First-principles data

interstitial O in amorphous InGaZnO4, at a site where it rests at charge 0 as a peroxide ion, with O bonded to Ga at 1.91 Å, Ga at 2.08 Å, and O bonded to Zn at 2.00 Å, In at 2.17 Å
functional: HISS
remark: a learned potential made the glass; not checked against measurements, and a related check on crystals missed; a single hole may be bound too weakly; one site in one model; includes a lasting rearrangement of the glass; a lower form of another sort isn't counted
transition level below conduction band (-1/-2): 2.03 eV
transition level above valence band (-1/-2): 1.26 eV